Simulation summary

[rev-vdW-DF2] MoO2I2 adsorbed on Mo(110) precovered with 10.7 H per nm², 1.12 nm² cell (remark: it may split as it lands): shortest bond from adsorbate Mo to surface Mo = 2.39 Å, shortest bond from adsorbate I to surface Mo = 2.88 Å, shortest bond from adsorbate O to surface Mo = 2.06 Å, longest Mo-I bond length within the adsorbate = 2.93 Å, longest Mo-O bond length within the adsorbate = 2.16 Å